Calculated properties

Q: What does r²SCAN+rVV10 give for the reaction PH3(g) → PH2* + H* (dissociative adsorption) at facing atoms of two dimer rows (bare Si and bare Si) on bare silicon (001) wafer surface, 2×1 reconstructed (lateral cell area of 2.36 nm²) (remark: not checked against measurements; a state with two lone dangling bonds may have a lower, spin-polarized form)?
A: The overall reaction energy, from the separated reactants to the product is -2.20 eV.

Task: estimate the optB88-vdW//r²SCAN+rVV10 result for the reaction RuCpEt(CO)2 → Ru(C5H5)Et(CO)* + CO* (RuCpEt(CO)2 = dicarbonyl(cyclopentadienyl)(ethyl)ruthenium) on clean Mo(110) (slab cell with a surface area of 1.12 nm²) (remark: not checked against measurements).
Answer: ΔE_r for forming the adsorbed products from the non-interacting reactants -3.99 eV

Q: What does rev-vdW-DF2 give for the loss of one H atom from adsorbed CHF2 to the Rh(111) surface, leaving CF2* and H* (remark: not checked against measurements)?
A: The reaction energy for separately adsorbed reactants and products is -0.39 eV.

Task: estimate the r²SCAN+rVV10 result for the reaction H* + H* → H2(g) (recombinative desorption) at neighbouring atoms of two dimers in one row (Si-H and Si-H) on Si(001)-2×1 surface with a single subsurface Ge atom beneath the reactive site, otherwise clean (lateral cell area of 2.36 nm²) (remark: not checked against measurements; a bare dimer is flat rather than buckled in some state).
Answer: reaction energy to the separated products 1.98 eV and ΔE_rxn (adsorbed products, before desorption) 2.14 eV